First-principles data

compound, symmetry, system, theory, remark, bond angle C-N-Si [degrees]
α-quartz SiO2, P3221, "C on Si's site next to N on O's site, charge -1, C1 symmetry, atom: the defect's N, with 1 C and 1 Si as neighbours", r2SCAN, the structure may be metastable in r2SCAN, 140